{"compound": "ordered Al0.25In0.75Br3", "space_group": "C2, monoclinic", "system": "ε_biax = +2.4% in the (100) plane", "method": "PET-MAD-S 1.6+D3(BJ) (machine-learned potential)", "E_strain [meV atom⁻¹]": 5.819, "mean biaxial stress (tension positive) [GPa]": 1.241}
{"compound": "antiperovskite SnBa3O", "system": "ε_biax = +1.5% in the (001) plane", "method": "DFT (r2SCAN)", "E_strain [meV atom⁻¹]": 3.374, "mean biaxial stress (tension positive) [GPa]": 1.107}
{"compound": "gamma-GaSe", "space_group": "R3m", "system": "+0.8% uniaxial strain along [1-100]", "method": "r2SCAN+D3(BJ)", "E_strain [meV atom⁻¹]": 0.445, "uniaxial tensile stress (negative in compression) [GPa]": 0.781}
{"compound": "PdPt5Ta4", "space_group": "P4/mmm, tetragonal", "system": "+1.5% uniaxial strain parallel to [100]", "method": "DFT-PBEsol", "remark": "doubtful", "E_strain [meV atom⁻¹]": 3.538}